DFT results

Formula	System	Functional	Remark	Intensity-weighted band centre (harmonic) [cm⁻¹]
hydroxylated α-cristobalite SiO2(101) (single silanols, 4.9 OH/nm²)	band of the Si-O stretch of OH bonded to Si (mixed with the motion of the slab's own bonds; 2 modes per cell) at the reacting site before the step O-HfBr3* + NH3 → O-HfBr2(NH2)* + HBr (earlier: HfBr4 binds at O-H and loses Br as HBr), lateral cell size 1.6 nm²	DFT (PBEsol)	such values missed their lab check in r2SCAN+rVV10	964